Simulation summary

compound  space group  functional  result
LiRbF$_{2}$  C2/c, No. 15  DFT (r2SCAN)  ε$_{p}$ of occupied Rb states -7.18 eV; energy of the F p band bottom relative to the Rb p band top 5.63 eV
ZnZrF6  R-3  DFT (r2SCAN)  density 3.82 g/cm^3; formation energy ΔE$_{cp}$ relative to the most competing phases 15 meV per atom; atomisation energy per atom 5.04 eV per atom